Calculated properties

We ran r²SCAN on Ni3BeAlSi (P3m1) and found that its E_form is -0.5 eV per atom. We ran r²SCAN on Zr4CN3 (Pm-3m) and found that its E_form is -1.7 eV per atom. We ran r²SCAN on As5Sc6Se (#187) and found that its E_form is -1.6 eV per atom. When Ti12Tl5C8 (R3m) is calculated with r²SCAN, the E_form is -0.7 eV per atom.